First-principles data

Within GGA-PBEsol, β-silver gallium oxide (1 0 0) (13.6 Å slab) is found to have an EA of 5.5 eV.